{"formula": "AlNi", "sg": "Pm-3m", "case": "Co substituting for Al (CoAl)", "xc": "DFT (r2SCAN)", "Bader charge of Co [e]": 0.14, "magnetic moment of Co [μB]": 1.92, "relaxation volume [Å³]": -1.2, "shortest Co-Ni distance [Å]": 2.48, "shortest Co-Al distance [Å]": 2.84}
{"formula": "monoclinic ZrO2", "case": "Ge-F pair (GeZr–FO), charge +1, on the O site with 3 Zr at 2.05 to 2.16 Å, atom: F with 2 Zr at 2.20 to 2.27 Å, 1 Ge at 2.39 Å and 5 O at 2.60 to 2.80 Å, part of the defect", "xc": "PBEsol ΔSCF on r2SCAN geometries", "remark": "such values missed their lab check, which had only other elements", "core-level F 1s binding-energy shift (relative to F on O's site at charge +1) [eV]": -0.89}
{"formula": "planar-constrained hexagonal h-GaN with 16.7% of the cations replaced by Gd", "case": "epitaxially strained to the (0001) plane of the wurtzite phase at 0% biaxial strain, single Ga40Gd8N48 SQS", "xc": "r2SCAN+rVV10", "remark": "not checked against measurements", "lattice constant a [Å]": 3.290, "lattice constant c [Å]": 5.208}
{"formula": "amorphous SiOCN with 11% H (modelled as Si40O40N18C10H14)", "case": "reaction Si-O + HF → Si-F + H-O of one molecule with one Si-O bond, at one 1.66 Å bond picked as typical, with the attacked Si bonded to 2 O, 1 N and 1 C, and the leaving O to 2 Si at an angle of 120° to the bond", "xc": "r2SCAN on r2SCAN+rVV10 geometries", "remark": "not checked against measurements; the glass is a bond-switching model", "energy of the molecule beside the bond before it reacts (relative to the free gas and the empty glass) [eV]": -0.38}
{"formula": "LaPtGe", "sg": "I41md", "case": "r2SCAN structure", "xc": "DFT (r2SCAN)", "product ρλ of resistivity and mean free path (constant mean free path, along a) [×10⁻¹⁶ Ω m²]": 19.9, "product ρλ of resistivity and mean free path (constant mean free path, along c) [×10⁻¹⁶ Ω m²]": 28.9, "product ρλ of resistivity and mean free path (constant mean free path, from the conductivity's mean over directions) [×10⁻¹⁶ Ω m²]": 22.2}
{"formula": "the aqueous cleavage of the Si-H bond of SiH(GeH3)2-H (a cluster model of SiGe) by HF2⁻", "case": "3 further explicit waters, etchant at 1 mol/L, associative path", "xc": "LC-ωPBE-D3(BJ)/SMD//B3LYP-D4", "remark": "this method missed its lab check", "Gibbs energy of the reactant complex relative to the separated reactants (25 °C) [kJ/mol]": 30.1, "Gibbs energy of the first transition state relative to the separated reactants (Si-F forms, 25 °C) [kJ/mol]": 68.5, "Gibbs energy of the intermediate relative to the separated reactants (adduct, 25 °C) [kJ/mol]": 66.6, "Gibbs energy of the second transition state relative to the separated reactants (Si-H breaks and H transfer, 25 °C) [kJ/mol]": 85.7, "Gibbs energy of the product complex relative to the separated reactants (25 °C) [kJ/mol]": -33.8}
{"formula": "wurtzite Al0.75Sc0.25N with 8.33% Zn and 8.33% Zr on the cation sublattice", "case": "fully relaxed Al28Sc12Zr4Zn4N48 supercell, one special quasi-random structure", "xc": "r2SCAN+rVV10", "effective coordination number of Zn": 3.9, "mean bond length of Zn [Å]": 2.051, "effective coordination number of N": 3.8, "mean bond length of N [Å]": 1.955}
{"formula": "hexagonal La2O3", "sg": "P-3m1", "case": "Mn on La's site, net spin 2 μB at charge +2 and 3 μB at charge +1", "xc": "HISS", "remark": "one charge is never the lowest (negative U); such values missed their lab check", "relaxation energy (charge +2, from the geometry of charge +1) [eV]": 1.52, "Huang Rhys factor (charge +2, from the geometry of charge +1)": 39, "effective phonon energy (charge +2, along the +2/+1 configuration coordinate) [meV]": 35, "relaxation energy (charge +1, from the geometry of charge +2) [eV]": 1.69, "Huang Rhys factor (charge +1, from the geometry of charge +2)": 45, "effective phonon energy (charge +1, along the +2/+1 configuration coordinate) [meV]": 34}
{"formula": "amorphous Ga2O3", "case": "Ga atom (with a share of the trapped electrons; neighbours O at 1.87, 1.90 and 1.93 Å; nearest metal Ga at 2.46 Å; 1.66 Å from the defect) at an O vacancy (charge 0; the missing O was bonded to 3 Ga; nearest metals Ga at 1.7 Å, Ga at 1.9 Å, Ga at 3.1 Å, Ga at 3.2 Å and Ga at 3.7 Å)", "xc": "LAK ΔSCF on r2SCAN geometries", "remark": "not checked against measurements; a learned potential made the glass; includes a lasting rearrangement of the glass", "core-level Ga 2p binding-energy shift (relative to its element's mean in the defect-free film) [eV]": -0.52}
{"formula": "HfO2", "sg": "Pca21", "case": "vacancy-C pair (VO–CO), minimum-energy configuration at every charge state", "xc": "DD-r2SCAN", "remark": "not checked against measurements", "lowest principal value of the elastic dipole (positive if it expands the crystal) (charge -4, Fermi level at the valence band top) [eV]": -1.1, "middle principal value of the elastic dipole (positive if it expands the crystal) (charge -4, Fermi level at the valence band top) [eV]": 24.4, "highest principal value of the elastic dipole (positive if it expands the crystal) (charge -4, Fermi level at the valence band top) [eV]": 28.0}
{"formula": "gaseous SnCl4(PMe3)", "case": "name: tetrachloro(trimethylphosphine)tin", "xc": "B2GP-PLYP-D3(BJ)//ωB97X-D3(BJ)", "remark": "not checked against measurements", "vertical ionization energy [eV]": 9.60, "adiabatic ionization energy (the cation is in loosely held pieces) [eV]": 8.29, "vertical electron affinity [eV]": 0.80, "adiabatic electron affinity [eV]": 1.92, "anion vertical detachment energy [eV]": 3.33}
{"formula": "Si(100)-(2×1), with one H on each dimer atom, after adsorbing 2.5 HF per nm²", "case": "1.18 nm² cell", "xc": "HSE06//r2SCAN+rVV10", "remark": "a rebuilt layer, which a real surface needn't reach; r2SCAN+rVV10 missed its lab check on level shifts", "highest occupied level of the slab (relative to vacuum) [eV]": -5.82, "lowest unoccupied level of the slab (relative to vacuum) [eV]": -3.81}